{"compound": "gas-phase dissociative ionization e⁻ + GeMe3Br → GeMe3 + Br⁺ + 2 e⁻", "method": "ωB97M-V//ωB97X-D3(BJ)", "remark": "not checked against measurements", "E_th (thermochemical, 0 K) [eV]": 15.53}